Within HSE12+SOC, the (100) surface of SnGe2 (I-4m2) (8.4 Å film, hydrogen-capped) (remark: doubtful: this k-mesh is coarse for a metal) is found to have an electron affinity χ of 3.51 eV.
Within PBEsol, a (001)-oriented surface of scandium palladium phosphide (ScPdP) (#62) (t_film = 3.7 Å) is found to have an electron affinity χ of 3.50 eV.
Within LDA, the (11-20) surface of InGa3N2As2 (R3m) (5.4 Å film) is found to have an electron affinity χ of 4.74 eV.
Within HLE17, a (11-20)-oriented surface of strontium mercury oxide (SrHgO2) (#166) (t_film = 11.5 Å) is found to have an electron affinity χ of 3.11 eV.
Within HSE06, a (101)-oriented surface of magnesium tantalum nitride (MgTaN2) (#141) (t_film = 3.8 Å) is found to have an electron affinity χ of 2.67 eV.
Within HSE06, a (010)-oriented surface of potassium beryllium oxide (K2BeO2) (#14) (t_film = 11.5 Å) is found to have an electron affinity χ of 1.14 eV.
An atomically thin sheet of Hf3ZrS2Se6 (#6) (1L) was studied in HISS, where its electron affinity χ equals 4.94 eV.
Within r²SCAN+rVV10, an atomically thin sheet of Sn2Pt2SSe7 (#8) (2 ML) (remark: doubtful) is found to have an electron affinity χ of 4.81 eV.
Within HSEsol, N substituting for O (site 3 of 3) in a sheet of NpSeO5 (5% N) (remark: doubtful) is found to have an electron affinity χ of 5.40 eV.
Within PBEsol, a (001)-oriented surface of indium bromide (InBr2) (#52) (t_film = 5.2 Å) is found to have an electron affinity χ of 3.73 eV.
Within rVV10, the (001) surface of PbPo (Fm-3m) (9.9 Å film) is found to have an electron affinity χ of 4.16 eV.
Within r2SCAN, a (11-20)-oriented surface of strontium titanium oxide (SrTiO3) (#148) (t_film = 8.0 Å) is found to have an electron affinity χ of 2.14 eV. When SrTiO3 (Pm-3m) is measured, the electron affinity is 3.9 eV.
A sheet of SbSeCl was studied in rVV10 (remark: doubtful), where its electron affinity χ equals 4.68 eV.
A (11-20)-oriented surface of rubidium lithium indium chloride (RbLi2InCl6) (#148) (t_film = 6.4 Å) was studied in vdW-DF-C09, where its electron affinity χ equals 3.79 eV.
A (001)-oriented surface of pseudobrookite Sc2TiO5 (t_film = 5.0 Å) was studied in HSE03, where its electron affinity χ equals 1.43 eV.
Within r²SCAN+D4, a (100)-oriented surface of indium gallium antimonide (In5GaSb6) (#5) (t_film = 6.8 Å) is found to have an electron affinity χ of 4.27 eV.